DFT results

hybrid DFT (HSE06) gives CdZnSe2 (I-42d) (carriers: both) a min[E_CB2(k) − E_CB1(k)] for k near the CBM (HSE06) of 1.83 eV, a smallest HSE06 direct gap between the first and second conduction bands near the band edge (up to 5 eV) of 1.83 eV, a smallest principal hole effective mass (HSE06) of 0.67 m₀, a HSE06 hole effective mass along the heaviest direction of 0.68 m₀, a hole density-of-states effective mass (HSE06) of 0.87 m₀ and an assured valence-band density of states effective mass at the HSE06 level of 0.87 m₀.